DFT results

| crystal | functional | remark | energy of Al in the substitutional position above its ground-state configuration there [eV] | excess energy of the Al_Mo–V_Mo defect complex over the most favorable Al state there [eV] | relative energy of the Al interstitial or interstitialcy, referenced to the most stable Al state there [eV] |
|---|---|---|---|---|---|
| Al diffusion along the Σ11 (113)[1-10] symmetric tilt grain boundary in bcc Mo | r2SCAN | this method missed its lab check | 0.00 | 1.26 | 0.99 |